Computed values

[HSE06+D3] Hf3Zr2SSe9 (Cm), sheet, 1 layer: electron affinity = 4.89 eV
[DFT-HSE06] YScN2 (I4_1/amd): energy of formation = -1.90 eV per atom
[DFT-r2SCAN] LaOH (R-3m): volume = 15.7 Å³ per atom
[DFT-r2SCAN] Ir3Ni7 (C2/m): density of states within about 0.2 eV of the Fermi level = 1.637 states/eV per atom
[vdW-DF2] Co5CuAl6(010) surface (Cmmm), film thickness 12.1 Å (remark: doubtful: it includes the strain energy of another functional's geometry): surface energy = 1.32 J/m²
[DFT-PBEsol] YRh4Ge2 (P4_2/mnm): density of states within about 0.4 eV of the Fermi level = 0.676 states/eV per atom, shear modulus (Hill average) = 65.44 GPa, Young's modulus (Hill average) = 176.4 GPa, elastic constant C11 = 233.5 GPa, elastic constant C12 = 183.9 GPa, elastic constant C13 = 149.7 GPa
[PET-OMAD-S (machine-learned potential)] Ta8W (I4/mmm): energy of formation = -0.01 eV per atom
[DFT-PBEsol] GaAl4N5 (I4/m): shear modulus (Hill average) = 207.4 GPa, Young's modulus (Hill average) = 490.5 GPa, elastic constant C11 = 483.4 GPa, elastic constant C12 = 114.9 GPa, elastic constant C13 = 172.6 GPa
[DFT-PBEsol] Ti4RuAlN2 (P-6m2), Ir substituting for Ru, 1 in 4: substitution energy = -0.76 eV
[MACE-MPA-0 (machine-learned potential)] V14PdIr (Pm-3m): energy of formation = -0.16 eV per atom
[WC] ScAuZnAl, (110) film, about 9 Å thick: density of states within about 0.2 eV of the Fermi level = 0.453 states/eV per atom
[DFT-HSE06] V3AsN (Cmcm), (110) surface, 11.7 Å film: theoretical band gap = 0.00 eV [measured: bulk V3AsN (filled Re3B type, Cmcm): band gap 0 eV (a metal, no gap)]
[DFT-HSE06] La4YSe5 (I4/mmm) (remark: doubtful: it includes the strain energy of another functional's geometry): energy of formation = -2.14 eV per atom
[r2SCAN+rVV10] TaNbCAs (P-6m2), Ga(As) defect (next to 6 Nb), 1/8 substitution: density of states within about 0.4 eV of the Fermi level = 0.301 states/eV per atom
[DFT-PBEsol] BaAlBO3F2 (P6_3/m), neutral Va(O) defect, 48-atom supercell, referenced to the pure elements: defect formation energy = 6.17 eV
[DFT-r2SCAN] Cs2AsP2 (C2/m): mean electron mass = 0.60 electron masses